DFT results

Task: estimate the r2SCAN+U result for Be2MnO3 (Cc).
Answer: cell volume per atom 8.6 Å^3/atom

Q: What does r2SCAN meta-GGA give for Na6Si2O7 (P-1)?
A: The cell volume per atom is 12.4 Å^3/atom.